Computed values

| Crystal | Symmetry | System | Method | Remark | Result |
|---|---|---|---|---|---|
| ZrReS2Se2 | P-6m2 | at the lattice parameters of WReS2Se2 | rev-vdW-DF2 | - | mean distance to the nearest neighbour 2.523 Å; mean distance from the Zr site to its 6 nearest neighbours 2.643 Å |
| ordered Sc0.5In0.25Al0.25N | P2/m | ε_biax = -3% in the (010) plane | WC | doubtful | electron effective mass 0.48 m_e |